Simulation summary

formula; system; functional; remark; result
solid Cr(C13H14)(CO)3 (C13H14 has SMILES C=CCC1=C(C)Cc2ccccc21); crystal of discrete molecules packed in P21/c, 4 f.u. in the primitive cell; rev-vdW-DF2; "this method missed its lab check on differences between like compounds; this functional's sublimation energies depend on the pseudopotentials"; "vibrationless sublimation energy Δ_subE at 0 K 128.6 kJ mol⁻¹; sublimation enthalpy at 298 K, estimated as the static lattice energy magnitude minus 2RT 123.6 kJ mol⁻¹; E(unrelaxed isolated molecule) − E(crystal per molecule) 133.1 kJ mol⁻¹; conformational energy change from the in-crystal to the relaxed gas-phase geometry -4.5 kJ mol⁻¹"
solid Ce(C13H28N3)3 (C13H28N3 has SMILES CC(C)N=C([N-]C(C)C)N(C(C)C)C(C)C); crystal of discrete molecules packed in P21/c, 4 f.u. in the primitive cell; r²SCAN+rVV10//rev-vdW-DF2; the same calculation in rev-vdW-DF2 missed its lab check on differences between like compounds; "vibrationless sublimation energy Δ_subE at 0 K 191.4 kJ mol⁻¹; sublimation enthalpy at 298 K, estimated as the static lattice energy magnitude minus 2RT 186.4 kJ mol⁻¹"
solid C8H20Sb2 (SMILES C[CH2][Sb]([CH2]C)[Sb]([CH2]C)[CH2]C); molecular crystal, space group P21/c, 4 formula units per primitive cell; PBE0-D4//rev-vdW-DF2; "the same calculation in rev-vdW-DF2 missed its lab check on differences between like compounds; the crystal's bond lengths may be wrong, to judge by measurements; the crystal's structure is less sure, from a coarse mesh"; "vibrationless sublimation energy Δ_subE at 0 K 102.0 kJ mol⁻¹; enthalpy of sublimation at 298 K 99.7 kJ mol⁻¹; ΔE_disp (D4 part of the static sublimation energy) 102.2 kJ mol⁻¹"
solid Zr(iPr-amd)2Cl2; crystal of discrete molecules packed in P21/c, 8 f.u. in the primitive cell; r²SCAN-D4//rev-vdW-DF2; the same calculation in rev-vdW-DF2 missed its lab check on differences between like compounds; "vibrationless sublimation energy Δ_subE at 0 K 120.3 kJ mol⁻¹; sublimation enthalpy at 298 K, estimated as the static lattice energy magnitude minus 2RT 115.3 kJ mol⁻¹; ΔE_disp (D4 part of the static sublimation energy) 78.0 kJ mol⁻¹"
solid Os(C9H12)(C6H10)(CO) (C9H12 has SMILES C1=CC2CC=CC(C1)C2, C6H10 has SMILES C=C(C)C(=C)C); hypothetical P-1 molecular crystal with 2 formula units in the primitive cell, packing taken from the Ru analog; r²SCAN+rVV10//rev-vdW-DF2; the same calculation in rev-vdW-DF2 missed its lab check on differences between like compounds; "vibrationless sublimation energy Δ_subE at 0 K 118.1 kJ mol⁻¹; enthalpy of sublimation at 298 K 114.0 kJ mol⁻¹"
solid Ru(C11H19Si)2 (C11H19Si has SMILES CC1(C)C=C[C-]([Si](C)(C)C)C=C1); hypothetical P21/c molecular crystal with 8 formula units in the primitive cell, packing taken from the Fe analog; r²SCAN-D4//rev-vdW-DF2; the same calculation in rev-vdW-DF2 missed its lab check on differences between like compounds; "vibrationless sublimation energy Δ_subE at 0 K 100.0 kJ mol⁻¹; sublimation enthalpy at 298 K, estimated as the static lattice energy magnitude minus 2RT 95.1 kJ mol⁻¹; ΔE_disp (D4 part of the static sublimation energy) 83.8 kJ mol⁻¹"
solid Sc(C12H24N3)3 (C12H24N3 has SMILES CC(C)N=C([N-]C(C)C)N1CCCCC1); hypothetical P-1 molecular crystal with 2 formula units in the primitive cell, packing taken from the Ce analog; r²SCAN-D4//rev-vdW-DF2; the same calculation in rev-vdW-DF2 missed its lab check on differences between like compounds; "vibrationless sublimation energy Δ_subE at 0 K 151.7 kJ mol⁻¹; sublimation enthalpy at 298 K, estimated as the static lattice energy magnitude minus 2RT 146.7 kJ mol⁻¹; ΔE_disp (D4 part of the static sublimation energy) 119.6 kJ mol⁻¹"
solid Hf(C8H16NO)4 (C8H16NO has SMILES CC(C)N=C([O-])C(C)(C)C); molecular crystal, space group Cc, 2 formula units per primitive cell, hypothetical packing copied from the Zr analogue; r²SCAN+rVV10//rev-vdW-DF2; the same calculation in rev-vdW-DF2 missed its lab check on differences between like compounds; "vibrationless sublimation energy Δ_subE at 0 K 165.9 kJ mol⁻¹; enthalpy of sublimation at 298 K 162.4 kJ mol⁻¹"
solid Fe(C14H14O2) (C14H14O2 has SMILES c1cc2[c-](c1)COCc1ccc[c-]1COC2); molecular crystal, space group P21/c, 8 formula units per primitive cell; r²SCAN+rVV10//rev-vdW-DF2; the same calculation in rev-vdW-DF2 missed its lab check on differences between like compounds; "vibrationless sublimation energy Δ_subE at 0 K 118.3 kJ mol⁻¹; sublimation enthalpy at 298 K, estimated as the static lattice energy magnitude minus 2RT 113.4 kJ mol⁻¹"
solid Zr(CH2tBu)(C5H5)2(Me) (CH2tBu has SMILES CC(C)(C)[CH2-]); molecular lattice, primitive orthorhombic, sp. gr. Pbca, Z = 8; rev-vdW-DF2; "this method missed its lab check on differences between like compounds; this functional's sublimation energies depend on the pseudopotentials"; "vibrationless sublimation energy Δ_subE at 0 K 118.4 kJ mol⁻¹; sublimation enthalpy at 298 K, estimated as the static lattice energy magnitude minus 2RT 113.5 kJ mol⁻¹; E(unrelaxed isolated molecule) − E(crystal per molecule) 120.0 kJ mol⁻¹; conformational energy change from the in-crystal to the relaxed gas-phase geometry -1.6 kJ mol⁻¹"
solid Hf(C5H5)2(CH6B)Cl (CH6B has SMILES [BH3-]C); hypothetical P21/c molecular crystal with 8 formula units in the primitive cell, packing taken from the Zr analog; rev-vdW-DF2; "this method missed its lab check on differences between like compounds; this functional's sublimation energies depend on the pseudopotentials"; "vibrationless sublimation energy Δ_subE at 0 K 118.6 kJ mol⁻¹; sublimation enthalpy at 298 K, estimated as the static lattice energy magnitude minus 2RT 113.6 kJ mol⁻¹; E(unrelaxed isolated molecule) − E(crystal per molecule) 122.4 kJ mol⁻¹; conformational energy change from the in-crystal to the relaxed gas-phase geometry -3.8 kJ mol⁻¹"
solid Cr(C9H12O3)(CO)3 (C9H12O3 has SMILES COc1cc(OC)cc(OC)c1); molecular crystal, space group R3c, 2 formula units per primitive cell; r²SCAN+rVV10//rev-vdW-DF2; the same calculation in rev-vdW-DF2 missed its lab check on differences between like compounds; "vibrationless sublimation energy Δ_subE at 0 K 146.0 kJ mol⁻¹; enthalpy of sublimation at 298 K 139.2 kJ mol⁻¹"
solid Ce(C13H32N3Si2)(hmds)2 (C13H32N3Si2 has SMILES CC(C)N=C([N-]C(C)C)N([Si](C)(C)C)[Si](C)(C)C); crystal of discrete molecules packed in P21/c, 4 f.u. in the primitive cell; r²SCAN+rVV10//rev-vdW-DF2; the same calculation in rev-vdW-DF2 missed its lab check on differences between like compounds; "vibrationless sublimation energy Δ_subE at 0 K 164.2 kJ mol⁻¹; sublimation enthalpy at 298 K, estimated as the static lattice energy magnitude minus 2RT 159.3 kJ mol⁻¹"
solid Os(cod)(acac)2; hypothetical P21/c molecular crystal with 4 formula units in the primitive cell, packing taken from the Ru analog; r²SCAN-D4//rev-vdW-DF2; the same calculation in rev-vdW-DF2 missed its lab check on differences between like compounds; "vibrationless sublimation energy Δ_subE at 0 K 118.6 kJ mol⁻¹; sublimation enthalpy at 298 K, estimated as the static lattice energy magnitude minus 2RT 113.6 kJ mol⁻¹; ΔE_disp (D4 part of the static sublimation energy) 79.5 kJ mol⁻¹"
solid Cr(C10H15N)(CO)3 (C10H15N has SMILES CC(c1ccccc1)N(C)C); molecular crystal, space group P212121, 4 formula units per primitive cell; PBE0-D4//rev-vdW-DF2; the same calculation in rev-vdW-DF2 missed its lab check on differences between like compounds; "vibrationless sublimation energy Δ_subE at 0 K 105.7 kJ mol⁻¹; enthalpy of sublimation at 298 K 100.0 kJ mol⁻¹; ΔE_disp (D4 part of the static sublimation energy) 99.7 kJ mol⁻¹"
the sublimation La2(OtBu)2(C5H5)4(s) → La2(OtBu)2(C5H5)4(g); molecular crystal, space group P21/c, 2 formula units per primitive cell, hypothetical packing copied from the Er analogue; r²SCAN+rVV10//rev-vdW-DF2; the same calculation in rev-vdW-DF2 missed its lab check on differences between like compounds; "vibrationless sublimation energy Δ_subE at 0 K 177.7 kJ mol⁻¹; enthalpy of sublimation at 298 K 172.9 kJ mol⁻¹"
solid Lu(iPr-guan)3; molecular crystal, space group P-1, 2 formula units per primitive cell, hypothetical packing copied from the Er analogue; rev-vdW-DF2; "this method missed its lab check on differences between like compounds; this functional's sublimation energies depend on the pseudopotentials"; "vibrationless sublimation energy Δ_subE at 0 K 150.6 kJ mol⁻¹; enthalpy of sublimation at 298 K 147.1 kJ mol⁻¹; E(unrelaxed isolated molecule) − E(crystal per molecule) 160.1 kJ mol⁻¹; conformational energy change from the in-crystal to the relaxed gas-phase geometry -9.5 kJ mol⁻¹"
sublimation 1/3 Al3(CH2SiMe3)6H3(s) → AlC8H23Si2(g) (CH2SiMe3 has SMILES C[Si](C)(C)[CH2-]); P21/c molecular crystal, primitive cell of 4 formula units, disorder represented by an ordered model; r²SCAN+rVV10//rev-vdW-DF2; the same calculation in rev-vdW-DF2 missed its lab check on differences between like compounds; "vibrationless sublimation energy Δ_subE at 0 K 153.5 kJ mol⁻¹; sublimation enthalpy at 298 K, estimated as the static lattice energy magnitude minus 2RT 148.6 kJ mol⁻¹"
sublimation Al2(C7H16NO)2(tBu)4(s) → Al2(C7H16NO)2(tBu)4(g) (C7H16NO has SMILES CC(C)(C)NCCC[O-]); hypothetical molecular crystal isostructural with the Ga analogue, space group C2/c, 4 f.u. per primitive cell, ordered approximation to a disordered crystal; rev-vdW-DF2; "this method missed its lab check on differences between like compounds; this functional's sublimation energies depend on the pseudopotentials"; "vibrationless sublimation energy Δ_subE at 0 K 188.2 kJ mol⁻¹; sublimation enthalpy at 298 K, estimated as the static lattice energy magnitude minus 2RT 183.3 kJ mol⁻¹; E(unrelaxed isolated molecule) − E(crystal per molecule) 205.1 kJ mol⁻¹; conformational energy change from the in-crystal to the relaxed gas-phase geometry -16.9 kJ mol⁻¹"
sublimation Ga2(C9H14N2)2(Me)2(s) → Ga2(C9H14N2)2(Me)2(g) (C9H14N2 has SMILES CC(C)(C)[N-]Cc1ccc[n-]1); hypothetical C2/c molecular crystal with 4 formula units in the primitive cell, packing taken from the Al analog; rev-vdW-DF2; "this method missed its lab check on differences between like compounds; this functional's sublimation energies depend on the pseudopotentials"; "vibrationless sublimation energy Δ_subE at 0 K 155.1 kJ mol⁻¹; sublimation enthalpy at 298 K, estimated as the static lattice energy magnitude minus 2RT 150.1 kJ mol⁻¹; E(unrelaxed isolated molecule) − E(crystal per molecule) 159.9 kJ mol⁻¹; conformational energy change from the in-crystal to the relaxed gas-phase geometry -4.9 kJ mol⁻¹"
solid Mn(C2H12B2N)2 (C2H12B2N has SMILES [BH3-][N+]([BH3-])(C)C); crystal of discrete molecules packed in I-42d, 4 f.u. in the primitive cell; PBE0-D4//rev-vdW-DF2; the same calculation in rev-vdW-DF2 missed its lab check on differences between like compounds; "vibrationless sublimation energy Δ_subE at 0 K 87.4 kJ mol⁻¹; enthalpy of sublimation at 298 K 83.3 kJ mol⁻¹; ΔE_disp (D4 part of the static sublimation energy) 88.1 kJ mol⁻¹"
sublimation Mn2(C7H12N3)2(C5H5)2(s) → Mn2(C7H12N3)2(C5H5)2(g) (C7H12N3 has SMILES C1CN=C2[N-]CCCN2C1); molecular solid, space group: P-1, formula units per primitive cell: 1; r²SCAN-D4//rev-vdW-DF2; "the same calculation in rev-vdW-DF2 missed its lab check on differences between like compounds; the crystal's bond lengths may be wrong, to judge by measurements"; "vibrationless sublimation energy Δ_subE at 0 K 172.5 kJ mol⁻¹; enthalpy of sublimation at 298 K 166.6 kJ mol⁻¹; ΔE_disp (D4 part of the static sublimation energy) 103.4 kJ mol⁻¹"
sublimation 1/2 Hf2(C7H17N2O)2(OiPr)6(s) → HfC16H38N2O4(g) (C7H17N2O has SMILES CN(C)CC([O-])CN(C)C); hypothetical molecular crystal isostructural with the Zr analogue, space group C2/c, 4 f.u. per primitive cell, ordered approximation to a disordered crystal; rev-vdW-DF2; "this method missed its lab check on differences between like compounds; this functional's sublimation energies depend on the pseudopotentials"; "vibrationless sublimation energy Δ_subE at 0 K 176.9 kJ mol⁻¹; sublimation enthalpy at 298 K, estimated as the static lattice energy magnitude minus 2RT 171.9 kJ mol⁻¹"
solid Cr(tBu-amd)2(C5H7N2) (C5H7N2 has SMILES Cc1cc(C)[n-]n1); crystal of discrete molecules packed in P21/c, 4 f.u. in the primitive cell; rev-vdW-DF2; "this method missed its lab check on differences between like compounds; this functional's sublimation energies depend on the pseudopotentials"; "vibrationless sublimation energy Δ_subE at 0 K 141.0 kJ mol⁻¹; sublimation enthalpy at 298 K, estimated as the static lattice energy magnitude minus 2RT 136.0 kJ mol⁻¹; E(unrelaxed isolated molecule) − E(crystal per molecule) 146.0 kJ mol⁻¹; conformational energy change from the in-crystal to the relaxed gas-phase geometry -5.0 kJ mol⁻¹"
solid Fe(C12H13)(C5H5) (C12H13 has SMILES C1=CC(CCc2ccc[cH-]2)=CC1); P21/c molecular crystal, primitive cell of 4 formula units, disorder represented by an ordered model; PBE0-D4//rev-vdW-DF2; the same calculation in rev-vdW-DF2 missed its lab check on differences between like compounds; "vibrationless sublimation energy Δ_subE at 0 K 110.9 kJ mol⁻¹; sublimation enthalpy at 298 K, estimated as the static lattice energy magnitude minus 2RT 106.0 kJ mol⁻¹; ΔE_disp (D4 part of the static sublimation energy) 122.4 kJ mol⁻¹"
sublimation 1/2 Mg2(tBu)4(s) → MgC8H18(g); crystal of discrete molecules packed in P21/c, 4 f.u. in the primitive cell; r²SCAN+rVV10//rev-vdW-DF2; the same calculation in rev-vdW-DF2 missed its lab check on differences between like compounds; "vibrationless sublimation energy Δ_subE at 0 K 136.1 kJ mol⁻¹; sublimation enthalpy at 298 K, estimated as the static lattice energy magnitude minus 2RT 131.1 kJ mol⁻¹"
solid Al(C13H25N2)(C4H9)2 (C13H25N2 has SMILES CC(=CC(C)=NC(C)(C)C)[N-]C(C)(C)C, C4H9 has SMILES [CH2-]C(C)C); crystal of discrete molecules packed in P21/c, 4 f.u. in the primitive cell; r²SCAN+rVV10//rev-vdW-DF2; the same calculation in rev-vdW-DF2 missed its lab check on differences between like compounds; "vibrationless sublimation energy Δ_subE at 0 K 138.6 kJ mol⁻¹; sublimation enthalpy at 298 K, estimated as the static lattice energy magnitude minus 2RT 133.6 kJ mol⁻¹"
solid Fe(C9H11O)(C5H5) (C9H11O has SMILES CCCC([O-])=C1C=CC=C1); molecular lattice, space group P212121, primitive-cell Z = 4; PBE0-D4//rev-vdW-DF2; the same calculation in rev-vdW-DF2 missed its lab check on differences between like compounds; "vibrationless sublimation energy Δ_subE at 0 K 100.2 kJ mol⁻¹; enthalpy of sublimation at 298 K 95.0 kJ mol⁻¹; ΔE_disp (D4 part of the static sublimation energy) 101.4 kJ mol⁻¹"
solid Li(hmds)(C5H13NO) (C5H13NO has SMILES COCCN(C)C); P21/c molecular crystal, primitive cell of 4 formula units, disorder represented by an ordered model; rev-vdW-DF2; "this method missed its lab check on differences between like compounds; this functional's sublimation energies depend on the pseudopotentials"; "vibrationless sublimation energy Δ_subE at 0 K 114.8 kJ mol⁻¹; sublimation enthalpy at 298 K, estimated as the static lattice energy magnitude minus 2RT 109.9 kJ mol⁻¹; E(unrelaxed isolated molecule) − E(crystal per molecule) 122.1 kJ mol⁻¹; conformational energy change from the in-crystal to the relaxed gas-phase geometry -7.2 kJ mol⁻¹"
sublimation Na4(C8H6F6NO)4(s) → Na4(C8H6F6NO)4(g) (C8H6F6NO has SMILES C=CCN=C(C=C([O-])C(F)(F)F)C(F)(F)F); P21/c molecular crystal, primitive cell of 4 formula units, disorder represented by an ordered model; r²SCAN+rVV10//rev-vdW-DF2; the same calculation in rev-vdW-DF2 missed its lab check on differences between like compounds; "vibrationless sublimation energy Δ_subE at 0 K 209.5 kJ mol⁻¹; sublimation enthalpy at 298 K, estimated as the static lattice energy magnitude minus 2RT 204.6 kJ mol⁻¹"
solid Hf(C11H23N2)(C5Me5)(Me)2 (C11H23N2 has SMILES CCN=C([N-]C(C)(C)C)C(C)(C)C); molecular crystal, space group P21/c, 4 formula units per primitive cell, hypothetical packing copied from the Zr analogue, an ordered model of a disordered crystal; r²SCAN-D4//rev-vdW-DF2; the same calculation in rev-vdW-DF2 missed its lab check on differences between like compounds; "vibrationless sublimation energy Δ_subE at 0 K 116.1 kJ mol⁻¹; sublimation enthalpy at 298 K, estimated as the static lattice energy magnitude minus 2RT 111.1 kJ mol⁻¹; ΔE_disp (D4 part of the static sublimation energy) 81.4 kJ mol⁻¹"
solid Y(C14H26NO2)3 (C14H26NO2 has SMILES COCCN=C(C=C([O-])C(C)(C)C)C(C)(C)C); hypothetical P21/c molecular crystal with 4 formula units in the primitive cell, packing taken from the Er analog; rev-vdW-DF2; "this method missed its lab check on differences between like compounds; this functional's sublimation energies depend on the pseudopotentials"; "vibrationless sublimation energy Δ_subE at 0 K 190.4 kJ mol⁻¹; sublimation enthalpy at 298 K, estimated as the static lattice energy magnitude minus 2RT 185.4 kJ mol⁻¹; E(unrelaxed isolated molecule) − E(crystal per molecule) 201.0 kJ mol⁻¹; conformational energy change from the in-crystal to the relaxed gas-phase geometry -10.6 kJ mol⁻¹"